Calculated properties

Compound; Space group; Case; Method; Remark; Result
Ru3Al2Si3; No. 2; Si_{Al}, Wyckoff site 2i, x = 0.42, y = 0.67, z = 0.06; HSE06; further charges may be stable; "transition level above valence band (+1/0) 0.60 eV; transition level below conduction band (+1/0) 0.00 eV"
HZO; No. 7; nearest-neighbor W_{Hf}–V_{Hf} pair, long-range-ordered alloy; PBE0; "W_Hf–v_Hf can rearrange into a lower defect; a level of W_Hf–v_Hf may be missing"; transition level above valence band (-2/-3) 4.26 eV